the gas-phase reaction CuCp2 + H2O → CuCp(OH) + CpH was studied in PBE0-D3(BJ), where its transition-state imaginary wavenumber (magnitude) equals 783 1/cm, its length of the O-H bond being cleaved at the first-order saddle point equals 1.406 Å, its length of the Cu-C bond being cleaved at the first-order saddle point equals 3.030 Å, its C···H separation in the TS structure for the nascent bond equals 1.263 Å and its Cu···O separation in the TS structure for the nascent bond equals 1.890 Å. Within PBE0-D3(BJ), the gas-phase reaction ZnI2 + H2S → ZnI(SH) + HI is found to have a transition-state imaginary wavenumber (magnitude) of 118 1/cm, a length of the S-H bond being cleaved at the first-order saddle point of 2.006 Å, a length of the Zn-I bond being cleaved at the first-order saddle point of 2.962 Å, an I···H separation in the TS structure for the nascent bond of 1.724 Å and a Zn···S separation in the TS structure for the nascent bond of 2.231 Å. the gas-phase reaction Ge(NEt2)4 + HF → GeF(NEt2)3 + HNEt2 was studied in PBE0-D3(BJ), where its transition-state imaginary wavenumber (magnitude) equals 143 1/cm, its length of the F-H bond being cleaved at the first-order saddle point equals 1.441 Å, its length of the Ge-N bond being cleaved at the first-order saddle point equals 2.017 Å, its N···H separation in the TS structure for the nascent bond equals 1.070 Å and its Ge···F separation in the TS structure for the nascent bond equals 2.334 Å. the gas-phase reaction HfCl4 + H2O → HfCl3(OH) + HCl was studied in PBE0-D3(BJ), where its transition-state imaginary wavenumber (magnitude) equals 430 1/cm, its length of the O-H bond being cleaved at the first-order saddle point equals 1.391 Å, its length of the Hf-Cl bond being cleaved at the first-order saddle point equals 2.781 Å, its Cl···H separation in the TS structure for the nascent bond equals 1.416 Å and its Hf···O separation in the TS structure for the nascent bond equals 2.010 Å. Within PBE0-D3(BJ), the gas-phase reaction Ta(NEt2)5 + NH3 → Ta(NH2)(NEt2)4 + HNEt2 is found to have a transition-state imaginary wavenumber (magnitude) of 1287 1/cm, a length of the N-H bond being cleaved at the first-order saddle point of 1.252 Å, a length of the Ta-N bond being cleaved at the first-order saddle point of 2.345 Å, a N···H separation in the TS structure for the nascent bond of 1.344 Å and a Ta···N separation in the TS structure for the nascent bond of 2.263 Å. the gas-phase reaction Rh(iPr-amd)3 + H2 → RhH(iPr-amd)2 + HiPr-amd (iPr-amd: N,N'-diisopropylacetamidinato) was studied in PBE0-D3(BJ), where its transition-state imaginary wavenumber (magnitude) equals 387 1/cm, its internuclear distance of the partially broken H-H bond in the activated complex equals 0.765 Å, its length of the Rh-N bond being cleaved at the first-order saddle point equals 2.872 Å, its N···H separation in the TS structure for the nascent bond equals 2.069 Å and its Rh···H separation in the TS structure for the nascent bond equals 2.378 Å. Within PBE0-D3(BJ), the gas-phase reaction WF4 + NH3 → WF3(NH2) + HF is found to have a transition-state imaginary wavenumber (magnitude) of 158 1/cm, a length of the N-H bond being cleaved at the first-order saddle point of 1.650 Å, a length of the W-F bond being cleaved at the first-order saddle point of 2.672 Å, a F···H separation in the TS structure for the nascent bond of 0.969 Å and a W···N separation in the TS structure for the nascent bond of 2.008 Å. Within PBE0-D3(BJ), the gas-phase reaction Al(CH2CHCH2)Cl2 → AlHCl2 + CH2CCH2 (remark: a bond opens before this saddle, over an unknown barrier) is found to have a ν_imag of the transition state (magnitude) of 644 1/cm, a transition-state C–H bond length for the bond being broken of 1.778 Å, a transition-state Al–C bond length for the bond being broken of 2.098 Å and a TS Al···H distance (bond formation) of 1.634 Å. Within PBE0-D3(BJ), the gas-phase reaction TaEtCl4 → TaHCl4 + C2H4 is found to have a transition-state imaginary wavenumber (magnitude) of 110 1/cm, a length of the C-H bond being cleaved at the first-order saddle point of 1.883 Å, a length of the Ta-C bond being cleaved at the first-order saddle point of 2.565 Å and a Ta···H separation in the TS structure for the nascent bond of 1.761 Å. the gas-phase reaction TiMe4 + NH3 → TiMe3(NH2) + CH4 was studied in PBE0-D3(BJ), where its transition-state imaginary wavenumber (magnitude) equals 1359 1/cm, its length of the N-H bond being cleaved at the first-order saddle point equals 1.301 Å, its length of the Ti-C bond being cleaved at the first-order saddle point equals 2.363 Å, its C···H separation in the TS structure for the nascent bond equals 1.410 Å and its Ti···N separation in the TS structure for the nascent bond equals 2.081 Å. the gas-phase reaction ZnCl(NEt2) → ZnHCl + EtN=CHMe was studied in PBE0-D3(BJ), where its transition-state imaginary wavenumber (magnitude) equals 752 1/cm, its length of the C-H bond being cleaved at the first-order saddle point equals 1.610 Å, its length of the Zn-N bond being cleaved at the first-order saddle point equals 1.998 Å and its Zn···H separation in the TS structure for the nascent bond equals 1.692 Å. Within PBE0-D3(BJ), the gas-phase reaction SnH3(NEtMe) → SnH4 + MeN=CHMe is found to have a transition-state imaginary wavenumber (magnitude) of 1053 1/cm, a length of the C-H bond being cleaved at the first-order saddle point of 1.516 Å, a length of the Sn-N bond being cleaved at the first-order saddle point of 2.340 Å and a Sn···H separation in the TS structure for the nascent bond of 1.957 Å. Within PBE0-D3(BJ), the gas-phase reaction Rh(OAc)3 + H2 → RhH(OAc)2 + AcOH is found to have a transition-state imaginary wavenumber (magnitude) of 346 1/cm, an internuclear distance of the partially broken H-H bond in the activated complex of 0.762 Å, a length of the Rh-O bond being cleaved at the first-order saddle point of 2.639 Å, an O···H separation in the TS structure for the nascent bond of 2.089 Å and a Rh···H separation in the TS structure for the nascent bond of 2.282 Å. the gas-phase reaction AsEt3 + H2O → AsEt2(OH) + C2H6 was studied in PBE0-D3(BJ), where its transition-state imaginary wavenumber (magnitude) equals 1428 1/cm, its length of the O-H bond being cleaved at the first-order saddle point equals 1.319 Å, its length of the As-C bond being cleaved at the first-order saddle point equals 2.521 Å, its C···H separation in the TS structure for the nascent bond equals 1.305 Å and its As···O separation in the TS structure for the nascent bond equals 2.222 Å. Within PBE0-D3(BJ), the gas-phase reaction ScH3 + NH3 → ScH2(NH2) + H2 is found to have a transition-state imaginary wavenumber (magnitude) of 1122 1/cm, a length of the N-H bond being cleaved at the first-order saddle point of 1.375 Å, a length of the Sc-H bond being cleaved at the first-order saddle point of 2.003 Å, an interatomic distance of the forming hydrogen-hydrogen bond in the transition structure of 1.020 Å and a Sc···N separation in the TS structure for the nascent bond of 2.078 Å. the gas-phase reaction Ge(OiPr)4 + H2S → Ge(OiPr)3(SH) + iPrOH was studied in PBE0-D3(BJ), where its transition-state imaginary wavenumber (magnitude) equals 387 1/cm, its length of the S-H bond being cleaved at the first-order saddle point equals 1.703 Å, its length of the Ge-O bond being cleaved at the first-order saddle point equals 1.870 Å, its O···H separation in the TS structure for the nascent bond equals 1.133 Å and its Ge···S separation in the TS structure for the nascent bond equals 2.906 Å. the gas-phase reaction GaMe2(NHtBu) → GaMe2(NH2) + Me2C=CH2 was studied in PBE0-D3(BJ), where its transition-state imaginary wavenumber (magnitude) equals 1294 1/cm, its length of the C-H bond being cleaved at the first-order saddle point equals 1.653 Å, its length of the N-C bond being cleaved at the first-order saddle point equals 1.577 Å and its N···H separation in the TS structure for the nascent bond equals 1.163 Å. the gas-phase reaction Zn(OiPr)2 → ZnH(OiPr) + Me2CO was studied in PBE0-D3(BJ), where its transition-state imaginary wavenumber (magnitude) equals 615 1/cm, its length of the C-H bond being cleaved at the first-order saddle point equals 1.608 Å, its length of the Zn-O bond being cleaved at the first-order saddle point equals 1.994 Å and its Zn···H separation in the TS structure for the nascent bond equals 1.641 Å. Within PBE0-D3(BJ), the gas-phase reaction AlH2(EtCp) → AlH2(CH3) + cyclo[C(CH2)CHCHCHCH] (remark: a bond opens before this saddle, over an unknown barrier) is found to have a ν_imag of the transition state (magnitude) of 402 1/cm, a carbon–carbon distance in the transition structure (bond being broken) of 2.189 Å, a transition-state Al–C bond length for the bond being broken of 2.192 Å and a TS Al···C distance (bond formation) of 2.137 Å. Within PBE0-D3(BJ), the gas-phase reaction MoCpMe(CO)3 + NH3 → MoCp(NH2)(CO)3 + CH4 is found to have a transition-state imaginary wavenumber (magnitude) of 1486 1/cm, a length of the N-H bond being cleaved at the first-order saddle point of 1.364 Å, a length of the Mo-C bond being cleaved at the first-order saddle point of 2.369 Å, a C···H separation in the TS structure for the nascent bond of 1.370 Å and a Mo···N separation in the TS structure for the nascent bond of 2.162 Å. the gas-phase reaction MoCl5 + NH3 → MoCl4(NH2) + HCl was studied in PBE0-D3(BJ), where its transition-state imaginary wavenumber (magnitude) equals 423 1/cm, its length of the N-H bond being cleaved at the first-order saddle point equals 1.492 Å, its length of the Mo-Cl bond being cleaved at the first-order saddle point equals 3.058 Å, its Cl···H separation in the TS structure for the nascent bond equals 1.406 Å and its Mo···N separation in the TS structure for the nascent bond equals 2.002 Å. Within PBE0-D3(BJ), the gas-phase reaction GaCl2(OiPr) → GaHCl2 + Me2CO is found to have a transition-state imaginary wavenumber (magnitude) of 623 1/cm, a length of the C-H bond being cleaved at the first-order saddle point of 1.676 Å, a length of the Ga-O bond being cleaved at the first-order saddle point of 1.925 Å and a Ga···H separation in the TS structure for the nascent bond of 1.663 Å. the gas-phase reaction Ge(NMe2)4 + NH3 → Ge(NH2)(NMe2)3 + HNMe2 was studied in PBE0-D3(BJ), where its transition-state imaginary wavenumber (magnitude) equals 935 1/cm, its length of the N-H bond being cleaved at the first-order saddle point equals 1.361 Å, its length of the Ge-N bond being cleaved at the first-order saddle point equals 2.032 Å, its N···H separation in the TS structure for the nascent bond equals 1.201 Å and its Ge···N separation in the TS structure for the nascent bond equals 2.148 Å. Within PBE0-D3(BJ), the gas-phase reaction ZnH(CF3) → Zn + CHF3 is found to have a transition-state imaginary wavenumber (magnitude) of 926 1/cm, a length of the Zn-H bond being cleaved at the first-order saddle point of 1.539 Å, a length of the Zn-C bond being cleaved at the first-order saddle point of 2.526 Å and a C···H separation in the TS structure for the nascent bond of 2.178 Å.